Simulation summary

r2SCAN+U run on VLuF6 (space group C2/m) finished: effective density of valence states at 300 K = 9.2e+20 per cm³, distance to the next valence band of its spin = 0.00 eV, distance to the valence top of the other spin = 2.67 eV